Calculated properties

A sheet of SnO (+0.5% biaxial strain in its plane) was studied in LDA, where its ionisation energy equals 5.7 eV.
A 2D sheet of PbO (+3% in-plane biaxial strain) was studied in GGA-PBE, where its ionisation energy equals 4.4 eV.
A 2D sheet of AuBr was studied in RPBE, where its ionisation energy equals 5.4 eV.
A 2D sheet of WMo2S6 was studied in rev-vdW-DF2, where its ionisation energy equals 5.9 eV.
Within LDA, a sheet of Sb2S3 is found to have an ionisation energy of 5.5 eV.
A 2D sheet of VPO3 was studied in r²SCAN (remark: doubtful), where its ionisation energy equals 5.2 eV.
Within optB88-vdW, a 2D sheet of CdAs2SnS6 is found to have an ionisation energy of 6.2 eV.
Within r²SCAN, a 2D sheet of GeSb2SeTe3 (remark: doubtful) is found to have an ionisation energy of 5.1 eV.
A 2D sheet of NiSnO2Cl2 (ε = +1.5% along the shortest lattice translation, zero transverse strain) was studied in HSEsol (remark: doubtful), where its ionisation energy equals 6.0 eV.
Within HSE03, a sheet of SnBi2Te4 is found to have an ionisation energy of 5.2 eV.
Within LDA, a 2D sheet of WMo3O12 (remark: doubtful) is found to have an ionisation energy of 8.8 eV.
Within GGA-PBE, a 2D sheet of MgSnS2 (uniaxially strained by +1% along a shortest lattice vector) (remark: doubtful) is found to have an ionisation energy of 6.2 eV.